{"formula": "the reaction cyclo[C(CH2CH3)CH2CH2CHCH]* → EtCpH* + H* on Si-terminated NiSi2(111)", "case": "EtCpH: 1-ethylcyclopentadiene", "xc": "harmonic transition-state theory on rev-vdW-DF2", "remark": "this method missed its lab check on barriers; the barrier may be too low, as DFT didn't follow the whole path", "log10 of the forward rate constant in s⁻¹ (200 °C)": 1.7, "log10 of the forward rate constant in s⁻¹ (300 °C)": 3.6, "log10 of the forward rate constant in s⁻¹ (400 °C)": 5.0, "log10 of the backward rate constant in s⁻¹ (300 °C, per site at unit coverages)": 5.5}